Within r²SCAN+rVV10, La3 Sb4 Sr1 [Cmmm] is found to have a mass density of 5.81 g/cm^3, an energy above the convex hull of competing phases of 66 meV atom⁻¹, an E_coh of 4.59 eV/atom and a D(E_F) of 0.61 per eV per atom.
Within r²SCAN, Co1 Sc1 Si1 [Pnma] is found to have a mass density of 5.04 g/cm^3, an energy above the convex hull of competing phases of -58 meV atom⁻¹, an E_coh of 5.26 eV/atom and a D(E_F) of 0.33 per eV per atom.
B1 Nb1 W1 [Fmmm] was studied in r²SCAN, where its cell volume per atom equals 12.9 Å^3/atom.
Ba1 Ge2 Rh1 Ru1 [I-4m2] was studied in revTPSS, where its total magnetic moment per atom equals 0.00 Bohr magnetons per atom.